DFT results

## ordered Ge0.25Si0.75 (P-4m2, #115), silver on the silicon site (Ag_Si), ordered alloy, 2g site coordinated by 2 Si and 2 Ge, mean distance 2.38 Å
DD-RSH-CAM results
remark: less sure for a partly filled d or f shell; this method missed its lab check
transition level above valence band (+1/0): 0.25 eV
transition level below conduction band (+1/0): 0.65 eV
transition level above valence band (0/-1): 0.58 eV
transition level below conduction band (0/-1): 0.32 eV